r²SCAN+SOC predicts that the Ta-In compound TaIn3 (No. 139) has an electronic density of states near the Fermi level (within about 0.2 eV) of 0.222 states/eV per atom.
PBEsol predicts that Sb3GaAlN5 (R3m) has a calculated energy gap of 0.0 eV.
optB86b-vdW gives ordered Si0.5Ge0.5 (No. 160) a calculated energy gap of 0.5 eV. As measured, Si0.5Ge0.5 (alloy, amorphous) has an optical gap of 1.45 eV (film, hydrogenated a-Si,Ge:H, about 50 at.% Ge, glow discharge, Tauc plot).
LDA predicts that the V-Fe-Al-Pb compound VFe4AlPb2 (No. 166) has an electronic density of states near the Fermi level (within about 0.2 eV) of 0.759 states/eV per atom.
MACE-MPA-0 (machine-learned potential) predicts that Cu4Mg4AsP3 (No. 107) has an average volume per atom of 16 Å³ per atom.
PBEsol gives ordered Zn0.5Hg0.5O (No. 15) (-4.5% equibiaxial strain in (001)) (remark: without LO-TO splitting) a highest optical phonon frequency at Γ of 618 cm⁻¹.
DD-PBE0 gives cesium gallium fluoride (CsGaF4) (No. 123) a calculated energy gap of 11.0 eV.
PBEsol gives AlGa2PdPt2Ti3 (No. 38) a K0 of 161 GPa.
revPBE0 gives Cd3SeSTe (No. 20) a transverse acoustic velocity vT in polycrystalline form of 1.760 km/s and a θD^el of 188.7 K.
HSE06 predicts that CoPS (Pmn21) (-1% uniaxial strain along [100]) has a unit-cell parameter a of 3.334 Å, a b of 4.434 Å, a lattice parameter c of 5.379 Å, a mass density of 5.094 g/cm^3, an average nearest-neighbor distance ⟨dNN⟩ of 2.175 Å and a distance from phosphorus to the closest atom in its first coordination shell of 2.152 Å. Experiment gives unstrained CoPS (pyrite-type derivative, tetragonal) a density of 5.08 g/cm³ (298 K, X-ray density).
PBEsol gives the W-Ni compound W2Ni (No. 65) (same cell size and shape as W2Mo) (remark: without LO-TO splitting) a highest optical phonon frequency at Γ of 190 cm⁻¹.
LDA gives potassium yttrium sulfide (KYS2) (No. 166) (+2% equibiaxial strain in (11-20)) (remark: without LO-TO splitting) a highest optical phonon frequency at Γ of 270 cm⁻¹.
PBEsol predicts that H2CdO2 (Cm) (+3% biaxial strain in the (001) plane) has a lowest Γ-point phonon frequency excluding acoustic modes (imaginary reported as negative) of 70.61 cm⁻¹, an average high-frequency dielectric constant of 3.628 and a static refractive index n(0) averaged over directions of 1.905. Experimentally, unstrained H2CdO2 (P-3m1) has a refractive index of 1.7 (at 589 nm, along c).
PET-MAD-S 1.6+D3(BJ) (machine-learned potential) gives strontium bismuth oxide (SrBi2O4) (No. 12) (+2% strain applied along the [001] axis) (remark: without LO-TO splitting) a highest optical phonon frequency at Γ of 678 cm⁻¹.
PBEsol predicts that Hf2La4Ca2ON (No. 139) has an elastic constant C33 of 99.53 GPa, an elastic constant C44 of 39.45 GPa, an isotropic Poisson ratio (VRH) of 0.270, a longitudinal wave speed cL in a polycrystal of 3.911 km/s, a transverse acoustic velocity vT in polycrystalline form of 2.194 km/s and a θD^el of 251.1 K.
PBEsol predicts that the Zr-Cu compound Zr3Cu (No. 123) has a mass density of 7.172 g/cm^3, an average nearest-neighbor distance ⟨dNN⟩ of 2.898 Å, a unit-cell parameter a of 3.157 Å, a lattice parameter c of 7.834 Å and a mean Cu-site bond distance (CN = 12) of 2.933 Å.
PBEsol predicts that zinc-blende InSb (+2.4% strain applied along the [001] axis) has a strain-induced change in total energy of 2.285 meV/atom and a longitudinal stress in uniaxial tension (+) or compression (−) of 0.932 GPa.
HSE12 predicts that the Sc-Zr-Cu compound ScZrCu6 (No. 123) has a calculated energy gap of 0.0 eV.
r2SCAN gives VInSbF6 (P3) a formation energy per atom of -2.4 eV atom⁻¹.
vdW-DF3-opt2 predicts that Ag2Rb2SeTe (No. 187) (remark: without LO-TO splitting) has a highest optical phonon frequency at Γ of 160 cm⁻¹.
N12 gives VGeBi (No. 107) (remark: without LO-TO splitting) a highest optical phonon frequency at Γ of 252 cm⁻¹.
r2SCAN gives La2SeO5 (Aem2) an average volume per atom of 17 Å³ per atom.
SOGGA gives Ga3InP2Sb2 (No. 160) (shear strain of +4.5% between the [11-20] and [1-100] directions) a strain-induced change in total energy of 5.326 meV/atom and a shear stress of 1.384 GPa.
LDA predicts that the Pt-Ir-Al compound PtIrAl2 (No. 225) has a formation energy per atom of -0.9 eV atom⁻¹.